[PBEsol at r2SCAN's lattice] wurtzite ZnO (P63mc), Na on Zn's site, charge -1, C3v symmetry: average distance between the defect Na atom and 4 neighboring O atoms = 2.186 angstrom